Calculated properties

r2SCAN predicts that hexagonal Sc10Ge3Te3 in P-62m has a calculated density of 5.12 g cm⁻³, an E_hull (compound itself excluded from the hull) of 57 meV per atom, a cohesive energy (E_coh) of 4.59 eV atom⁻¹ and a total density of states (TDOS) at E_F of 0.53 per eV per atom.
r2SCAN gives Ba3CaSi8 in R32 a calculated density of 3.83 g cm⁻³, an E_hull (compound itself excluded from the hull) of 34 meV per atom and a cohesive energy (E_coh) of 4.21 eV atom⁻¹.
r2SCAN predicts that LaMg3Ga2 in C2/m has a calculated density of 4.24 g cm⁻³, an E_hull (compound itself excluded from the hull) of 25 meV per atom, a cohesive energy (E_coh) of 2.87 eV atom⁻¹ and a total density of states (TDOS) at E_F of 0.33 per eV per atom.
r2SCAN+rVV10 predicts that cubic YNiSb in F-43m has a calculated density of 7.13 g cm⁻³, an E_hull (compound itself excluded from the hull) of -60 meV per atom and a cohesive energy (E_coh) of 5.01 eV atom⁻¹.
r2SCAN+rVV10 predicts that Ga4GeBi2Te in I-42m has a calculated density of 6.47 g cm⁻³, an E_hull (compound itself excluded from the hull) of 22 meV per atom, a cohesive energy (E_coh) of 3.06 eV atom⁻¹ and a total density of states (TDOS) at E_F of 0.00 per eV per atom.
As measured, FeSi (P213) has a density of 6.09 g/cm³ (cubic, theoretical density). r2SCAN gives epsilon-iron monosilicide in P213 a calculated density of 6.36 g cm⁻³, an E_hull (compound itself excluded from the hull) of -18 meV per atom, a cohesive energy (E_coh) of 4.94 eV atom⁻¹ and a total density of states (TDOS) at E_F of 0.33 per eV per atom.
r2SCAN gives ScPtGa in Pnma a calculated density of 9.93 g cm⁻³, an E_hull (compound itself excluded from the hull) of -67 meV per atom, a cohesive energy (E_coh) of 5.33 eV atom⁻¹ and a total density of states (TDOS) at E_F of 0.43 per eV per atom.
r2SCAN predicts that tetragonal Ba4Hf3O10 in I4/mmm has a calculated density of 7.86 g cm⁻³, an E_hull (compound itself excluded from the hull) of 0 meV per atom and a cohesive energy (E_coh) of 6.83 eV atom⁻¹.
r2SCAN predicts that hexagonal CsDyO2 in P63/mmc has a calculated density of 7.38 g cm⁻³ and an E_hull (compound itself excluded from the hull) of -36 meV per atom.
r2SCAN gives cubic La3AlO in Pm-3m a calculated density of 5.97 g cm⁻³, an E_hull (compound itself excluded from the hull) of -32 meV per atom, a cohesive energy (E_coh) of 5.10 eV atom⁻¹ and a total density of states (TDOS) at E_F of 0.48 per eV per atom.
r2SCAN+rVV10 gives orthorhombic silicon monoselenide (SiSe) in Cmc21 a calculated density of 3.64 g cm⁻³, an E_hull (compound itself excluded from the hull) of 47 meV per atom and a cohesive energy (E_coh) of 4.09 eV atom⁻¹.
r2SCAN predicts that ScNi3Zn9 in C2/m has a calculated density of 7.57 g cm⁻³, an E_hull (compound itself excluded from the hull) of -2 meV per atom, a cohesive energy (E_coh) of 2.66 eV atom⁻¹ and a total density of states (TDOS) at E_F of 0.38 per eV per atom.
r2SCAN gives GaGeO3 in P-31m a calculated density of 5.08 g cm⁻³, an E_hull (compound itself excluded from the hull) of 44 meV per atom and a cohesive energy (E_coh) of 4.87 eV atom⁻¹.
r2SCAN predicts that Na8Sn3 in R-3m has a calculated density of 2.98 g cm⁻³, an E_hull (compound itself excluded from the hull) of 2 meV per atom, a cohesive energy (E_coh) of 1.91 eV atom⁻¹ and a total density of states (TDOS) at E_F of 0.28 per eV per atom.
r2SCAN+rVV10 predicts that KSn4Te5 in C2/m has a calculated density of 5.86 g cm⁻³, an E_hull (compound itself excluded from the hull) of 25 meV per atom, a cohesive energy (E_coh) of 3.16 eV atom⁻¹ and a total density of states (TDOS) at E_F of 0.44 per eV per atom.
r2SCAN predicts that tetragonal Li4BaPb8 in I4/mmm has a calculated density of 8.49 g cm⁻³, an E_hull (compound itself excluded from the hull) of 25 meV per atom, a cohesive energy (E_coh) of 2.70 eV atom⁻¹ and a total density of states (TDOS) at E_F of 0.32 per eV per atom.
Experimentally, Li2ZnSnSe4 (Pc) has a density of 4.362 g/cm³ (monoclinic, calculated from X-ray cell). r2SCAN+rVV10 predicts that wurtz-kesterite Li2ZnSnSe4 has a calculated density of 4.37 g cm⁻³, an E_hull (compound itself excluded from the hull) of -15 meV per atom and a cohesive energy (E_coh) of 3.33 eV atom⁻¹.
r2SCAN+rVV10 gives cristobalite-type phosphorus oxynitride in I212121 a calculated density of 2.79 g cm⁻³, an E_hull (compound itself excluded from the hull) of -58 meV per atom and a cohesive energy (E_coh) of 5.04 eV atom⁻¹.
r2SCAN gives monoclinic Hf2Ti3C4 in C2/m a calculated density of 8.26 g cm⁻³, an E_hull (compound itself excluded from the hull) of 51 meV per atom, a cohesive energy (E_coh) of 7.30 eV atom⁻¹ and a total density of states (TDOS) at E_F of 0.25 per eV per atom.
r2SCAN predicts that monoclinic Zr2V2C3 in C2/m has a calculated density of 6.11 g cm⁻³, an E_hull (compound itself excluded from the hull) of -1 meV per atom, a cohesive energy (E_coh) of 7.03 eV atom⁻¹ and a total density of states (TDOS) at E_F of 0.40 per eV per atom.
r2SCAN gives hexagonal Gd2Zn6Ge3 in P-62m a calculated density of 7.76 g cm⁻³, an E_hull (compound itself excluded from the hull) of -1 meV per atom, a cohesive energy (E_coh) of 3.02 eV atom⁻¹ and a total density of states (TDOS) at E_F of 0.14 per eV per atom.
r2SCAN+U predicts that tetragonal Ba3Fe2O6 in I4/mmm has a calculated density of 5.98 g cm⁻³ and an E_hull (compound itself excluded from the hull) of -14 meV per atom.
r2SCAN predicts that monoclinic Cu2MgSiSe2S2 in C2 has a calculated density of 4.13 g cm⁻³, an E_hull (compound itself excluded from the hull) of 22 meV per atom and a cohesive energy (E_coh) of 3.88 eV atom⁻¹.
r2SCAN gives orthorhombic Ca3ZnGe3 in Imm2 a calculated density of 4.03 g cm⁻³, an E_hull (compound itself excluded from the hull) of 41 meV per atom, a cohesive energy (E_coh) of 3.43 eV atom⁻¹ and a total density of states (TDOS) at E_F of 0.28 per eV per atom.